DFT results

Q: What does DFT (PBEsol) give for the neutral aluminum vacancy (site 2 of 6) in orthorhombic Al6 Ni1 Ru3 (Amm2, no. 38) (cell size N_atoms = 30) (remark: doubtful: the average over energy may be far from the value at the Fermi level itself, and can even change the other way)?
A: The DOS within ~0.4 eV of EF is 0.388 states/eV per atom.

Q: What does optB88-vdW give for antimony substituting for germanium (site 1 of 5) in triclinic ordered Sn₀.₅Si₃Ge₂.₅C (P1, no. 1) (1 out of 10)?
A: The DOS within ~0.4 eV of EF is 0.144 states/eV per atom.

Q: What does DFT (PBEsol) give for monoclinic ordered Sn₀.₂Ge₀.₂Si₀.₆ (C2/m, no. 12)?
A: The DOS within ~0.4 eV of EF is 0.091 states/eV per atom.

Task: estimate the r2SCAN+D3(BJ)-ATM result for orthorhombic B5 C1 Mo10 (Cmme, no. 67) (middle pair).
Answer: DOS within ~0.4 eV of EF 0.517 states/eV per atom

Task: estimate the AM05 result for tetragonal B2 Cr2 Ni1 (P4/mbm, no. 127).
Answer: DOS within ~0.4 eV of EF 0.733 states/eV per atom

Task: estimate the HISS result for tin substituting for aluminum in tetragonal Al2 Sc1 Si1 (P4/mmm, no. 123) (1 out of 16).
Answer: DOS within ~0.4 eV of EF 0.312 states/eV per atom

Task: estimate the r2SCAN meta-GGA result for the neutral silicon vacancy (6-fold site) in monoclinic La1 Rh1 Si2 (P2₁/m, no. 11) (cell size N_atoms = 32).
Answer: DOS within ~0.4 eV of EF 0.446 states/eV per atom

Q: What does MS-B86bl give for Mo5Cr3N8 (P3m1)?
A: The DOS within ~0.4 eV of EF is 0.522 states/eV per atom.

Q: What does SOGGA give for trigonal In3 Ni2 (P3̄m1, no. 164)?
A: The DOS within ~0.4 eV of EF is 0.346 states/eV per atom.

Q: What does rev-vdW-DF2 give for the neutral gold vacancy in tetragonal Au1 Cu2 In1 S4 (I4̄2m, no. 121) (cell size N_atoms = 32) (remark: doubtful: the average over energy may be far from the value at the Fermi level itself, and can even change the other way)?
A: The DOS within ~0.4 eV of EF is 0.643 states/eV per atom.

Task: estimate the optB88-vdW result for orthorhombic Ge11 Sn1 (Pmm2, no. 25).
Answer: DOS within ~0.4 eV of EF 0.054 states/eV per atom

Task: estimate the SOGGA result for Co substituting for Ni (12-fold site) in Ni5InP (P4/mmm) (1 in 20).
Answer: DOS within ~0.4 eV of EF 0.592 states/eV per atom